Calculated properties

At the HSE06 on r2SCAN geometries level, an In atom (neighbours O at 2.09, 2.12, 2.15, 2.17 and 2.21 Å; nearest metal Ga at 3.00 Å; 2.11 Å from the defect) at an O vacancy (charge +1; the missing O was bonded to 1 In, 1 Ga and 2 Zn; nearest metals Ga at 1.6 Å, In at 2.1 Å, Zn at 2.5 Å, Zn at 2.5 Å and Zn at 3.7 Å) in InGaZnO4 quenched into the amorphous state at 3 K ps⁻¹ (remark: a learned potential made the glass; this form is never the stable one in HSE06) shows a s-orbital spin population in the atom's PAW sphere of 0.012 electrons, a p-projected spin density integrated over the atomic PAW sphere of 0.012 electrons and a local d spin magnetization in the PAW sphere of 0.009 electrons.